Calculated properties

Formula  Symmetry  System  Functional  Remark  Result
HfO2  P42/nmc, no. 137  Al incorporated on the Hf sublattice (Al_Hf)  DFT-HSE06  the host's gap may be too narrow; not checked against measurements  E(+/-) - E_VBM 1.59 eV; E_CBM - E(+/-) 4.74 eV
amorphous InGaZnO4 with 6.9 OH per nm²  -  N atom (in C7H12NOZr; bonded to 2 C and Zr, and to Ga of the surface) of the adsorbed product of the step O-Zr(C5H5)(NMe2)2* + H2O → O-Zr(C5H5)(NMe2)(OH)* + HNMe2 (earlier: ZrCp(NMe2)3 binds at O-H and loses NMe2 as HNMe2), coverage 0.86 per nm²  HSE06 ΔSCF on r2SCAN+rVV10 geometries  not checked against measurements; one small patch, and a learned potential made the glass; the surface is metastable, as it has a lower form; the product may have lower forms  N 1s CLS relative to gas-phase ZrCp(NMe2)3 reference (N bonded to 2 C and Zr, mean over 3 atoms) 0.66 eV
an α-In2Se3-type monolayer of AlInSe2Te (Se-Al-Te-In-Se from the bottom)  -  the polar form is the one with its fourfold metal below, in the reversed form with its fourfold metal above, on the polar form's lattice  r2SCAN+rVV10  not checked against measurements  E_VBM − E_vac(top) at 0.13 of the way from Γ to M -4.902 eV; conduction band edge at Γ with respect to the vacuum level above the slab -4.006 eV
InAs (F-43m) with N on 3.12% of the As sites (5.6×10²⁰ cm⁻³)  -  periodic array of neutral dopants, at the undoped r2SCAN+rVV10 lattice, no spin-orbit coupling  HSE06 on r2SCAN geometries  not checked against measurements  number of free carriers each dopant contributes to the host bands 0.00; calculated bandgap of the undoped material 0.385 eV; calculated doped-supercell band gap (filled to empty bands, sampled k-points) 0.110 eV